Computed values

compound & symmetry & functional & result \\
\hline
triclinic Cl$_{11}$Cu$_2$Mn$_2$Na$_2$ & P-1 & r2SCAN+U & cell volume per atom 23.2 A^3/atom \\
orthorhombic Cl$_3$KPd & Cmcm & r²SCAN & E$_{form}$ -1.28 eV atom⁻¹ \\